We ran r²SCAN on the (112) surface of FeSn2 (space group I4/mcm) and found that its surface energy γ is 0.82 J/m2.
When a (111)-oriented pyrite-type osmium disulfide surface is calculated with r²SCAN, the surface energy γ is 1.82 J/m2.
We ran r²SCAN on a (011̄5)-oriented ordered Mg₀.₅Cd₀.₅S surface (space group R32, #155) and found that its surface energy γ is 0.38 J/m2.
When a (101̄)-oriented Al3 Co4 Lu1 Y4 surface (space group Pm, #6) is calculated with r²SCAN, the surface energy γ is 1.20 J/m2.